FePtPdCu [F-43m]
functional: r2SCAN+rVV10
N(E) within ~0.2 eV of EF: 0.563 states/eV per atom
⟨vF⟩: 4.152 10⁵ m/s
spin polarisation of the electronic states near the Fermi level: -61.90 %
highest spin magnetic moment among all atomic sites: 3.454 μB

Ta₄TiC₅ [R-3m]
functional: r2SCAN meta-GGA
N(E) within ~0.2 eV of EF: 0.276 states/eV per atom

Cr₃Al [Pm-3n]
functional: LAK
N(E) within ~0.2 eV of EF: 0.704 states/eV per atom

PdNb2S6 [C2/m]
functional: r2SCAN meta-GGA
N(E) within ~0.2 eV of EF: 0.139 states/eV per atom

UNiGa₅ [P4/mmm]
functional: PBEsol+SOC
remark: not the ground state; doubtful
N(E) within ~0.2 eV of EF: 1.108 states/eV per atom
highest spin magnetic moment among all atomic sites: 0.438 μB
largest absolute orbital contribution to an atom's magnetic moment: 0.464 μB

ZnHg₂SSe₂ [P3m1], at 1.5 GPa
functional: r2SCAN meta-GGA
N(E) within ~0.2 eV of EF: 0.407 states/eV per atom

Mg₅AgIn [P4/mmm]
functional: GAM
N(E) within ~0.2 eV of EF: 0.341 states/eV per atom

WPt₆Sn [P4/mmm]
functional: rSCAN
N(E) within ~0.2 eV of EF: 0.797 states/eV per atom

Sc4RhPt2Pd [R-3m]
functional: mBEEF
N(E) within ~0.2 eV of EF: 0.526 states/eV per atom

Y2Sc2BiSe3 [Cmmm]
functional: HSE06 hybrid DFT
N(E) within ~0.2 eV of EF: 0.415 states/eV per atom
G_VRH: 41.00 GPa
E_Hill: 104.8 GPa
Hill-averaged Poisson ratio: 0.278
polycrystalline longitudinal sound velocity: 4.620 km/s
isotropic aggregate VS: 2.564 km/s

TaNbCo4Mo2 [P-4m2]
functional: DFT (PBEsol)
N(E) within ~0.2 eV of EF: 1.296 states/eV per atom

Ta2Mn [I4/mmm]
functional: DFT (PBEsol)
N(E) within ~0.2 eV of EF: 0.394 states/eV per atom
⟨vF⟩: 6.196 10⁵ m/s
G_VRH: 100.7 GPa
E_Hill: 265.2 GPa
elastic modulus C11: 421.8 GPa
elastic modulus C12: 137.0 GPa

Ba₂AgPd₃Zn₄ [C222]
functional: DFT-LDA
N(E) within ~0.2 eV of EF: 0.497 states/eV per atom

Au₄Ga₃P₃ [P3m1]
functional: AM05
N(E) within ~0.2 eV of EF: 0.359 states/eV per atom

HfCu₄Zn [F-43m], -1.5% uniaxial strain along [110]
functional: vdW-DF3-opt1
N(E) within ~0.2 eV of EF: 0.198 states/eV per atom

ordered Ir₃In₀.₅Al₀.₅ [P4/mmm]
functional: DFT (PBEsol)
N(E) within ~0.2 eV of EF: 1.025 states/eV per atom
G_VRH: 102.8 GPa
E_Hill: 275.9 GPa
elastic modulus C11: 366.6 GPa
elastic modulus C12: 254.1 GPa
elastic modulus C13: 251.6 GPa